HSE06+D3(BJ)//r2SCAN+rVV10 predicts that Sb_2 cluster on 1L-MoSe2 (lowest form found, unreacted with the surface) (remark: the same calculation in r2SCAN+rVV10 missed its lab check) has a binding energy per atom relative to isolated adatoms (positive = bound) of 1.28 eV, a detachment energy of one atom to an isolated adatom of 2.56 eV and an energy released per atom on forming the adsorbed cluster from free gas-phase atoms (positive if exothermic) of 1.77 eV.
HSE06+D3(BJ)//r2SCAN+rVV10 gives a 4-atom Sb cluster on Si(100)-(2×1):H with one H on each dimer atom (lowest form found, unreacted with the surface) (remark: the same calculation in r2SCAN+rVV10 missed its lab check; a much lower form may have been missed; rests on an intact structure that is metastable against reacting with the surface; the flat form isn't level) a binding energy per atom relative to isolated adatoms (positive = bound) of 2.03 eV and an energy required to break up into separate 2- and 2-atom clusters on the surface of 3.31 eV.
rev-vdW-DF2 gives Mg_4 on clean rutile TiO2(110) (lowest form found, unreacted with the surface) (remark: the same calculation in r2SCAN+rVV10 missed its lab check; depends on the slab's thickness) a binding energy per atom relative to isolated adatoms (positive = bound) of -0.21 eV, an energy per metal atom referenced to the bulk phase of the metal of -0.59 eV, an energy released per atom on forming the adsorbed cluster from free gas-phase atoms (positive if exothermic) of 1.96 eV and an energy required to break up into separate 2- and 2-atom clusters on the surface of -1.02 eV.
RPBE predicts that a 2-atom manganese cluster on oxygen-covered Mo(110) (1/2 monolayer, three-fold hollows, 2×1) (lowest form found, including any reaction with the surface) (remark: the same calculation in r2SCAN+rVV10 missed its lab check; it reacts with the surface, and a lower structure may well be missing) has a binding energy per atom relative to isolated adatoms (positive = bound) of 0.27 eV and an energy released per atom on forming the adsorbed cluster from free gas-phase atoms (positive if exothermic) of 2.32 eV.
rev-vdW-DF2 predicts that Al_5 on clean Ge(100)-p(2×2) with buckled dimers (lowest form found, unreacted with the surface) (remark: the same calculation in r2SCAN+rVV10 missed its lab check; the intact adatom is only metastable; a much lower form may have been missed; rests on an intact structure that is metastable against reacting with the surface; the flat form isn't level) has a binding energy per atom relative to isolated adatoms (positive = bound) of 0.57 eV.
r2SCAN+rVV10 gives Pd_5 cluster on 1L-MoTe2 (lowest form found, unreacted with the surface) (remark: this method missed its lab check) a binding energy per atom relative to isolated adatoms (positive = bound) of 0.21 eV and an energy released per atom on forming the adsorbed cluster from free gas-phase atoms (positive if exothermic) of 3.07 eV.
rev-vdW-DF2 predicts that Al_4 on hydroxylated monoclinic HfO2(-111), terminal OH density 2.3 nm⁻², bridging OH density 2.3 nm⁻² (lowest form found, unreacted with the surface) (remark: the same calculation in r2SCAN+rVV10 missed its lab check) has a binding energy per atom relative to isolated adatoms (positive = bound) of 0.31 eV, an energy per metal atom referenced to the bulk phase of the metal of 0.90 eV and an energy released per atom on forming the adsorbed cluster from free gas-phase atoms (positive if exothermic) of 2.44 eV.
rev-vdW-DF2 gives Ta_3 on bare wz-ZnO(10-10) (lowest form found, including any reaction with the surface) (remark: the same calculation in r2SCAN+rVV10 missed its lab check; may include a change of the surface itself; an atom lies within the surface; it reacts with the surface, and a lower structure may well be missing) a binding energy per atom relative to isolated adatoms (positive = bound) of 0.02 eV and an energy per metal atom referenced to the bulk phase of the metal of -1.02 eV.
PBEsol gives Sb 2-atom cluster supported on TiN(111) with a complete NH layer occupying the next layer of N sites (lowest form found, unreacted with the surface) (remark: the same calculation in r2SCAN+rVV10 missed its lab check; the intact adatom is only metastable; an idealized termination) a binding energy per atom relative to isolated adatoms (positive = bound) of 0.78 eV and a detachment energy of one atom to an isolated adatom of 1.57 eV.
r2SCAN+rVV10 gives a 4-atom Zn cluster on the bare GaAs(110) surface (lowest form found, unreacted with the surface) (remark: this method missed its lab check; the flat form isn't level) a binding energy per atom relative to isolated adatoms (positive = bound) of 0.02 eV, an energy per metal atom referenced to the bulk phase of the metal of 0.64 eV, an energy released per atom on forming the adsorbed cluster from free gas-phase atoms (positive if exothermic) of 1.04 eV and an energy required to break up into separate 2- and 2-atom clusters on the surface of 0.32 eV.
rev-vdW-DF2 predicts that Sb_3/β-Si3N4(10-10) with surface NH2 and NH densities of 4.5 and 4.5 nm⁻², respectively (lowest form found, unreacted with the surface) (remark: the same calculation in r2SCAN+rVV10 missed its lab check) has a binding energy per atom relative to isolated adatoms (positive = bound) of 1.71 eV and an energy released per atom on forming the adsorbed cluster from free gas-phase atoms (positive if exothermic) of 2.28 eV.
r2SCAN+rVV10 predicts that a 4-atom Ta cluster on the bare GaN(10-10) surface (lowest form found, unreacted with the surface) (remark: this method missed its lab check; the intact adatom is only metastable; rests on an intact structure that is metastable against reacting with the surface; the flat form isn't level) has a binding energy per atom relative to isolated adatoms (positive = bound) of 0.37 eV and a detachment energy of one atom to an isolated adatom of 1.24 eV.